DFT-r2SCAN run on Ni8Co9La2 in #166 finished: D_calc = 8.63 g/cm³, cohesion energy = 4.69 eV atom⁻¹, D(E_F) = 0.821 per eV per atom